Nb2Co2Al in P4/mbm
functional: r2SCAN
modulus of rigidity: 84.8 GPa
E-modulus: 219 GPa
ν: 0.29
ρ_calc: 7.57 g cm⁻³
K: 178 GPa
universal anisotropy factor AU: 0.12

LaScPd2Si2 in P-3m1
functional: r2SCAN
modulus of rigidity: 57.0 GPa
E-modulus: 147 GPa
ν: 0.29
ρ_calc: 6.48 g cm⁻³
K: 112 GPa
universal anisotropy factor AU: 0.37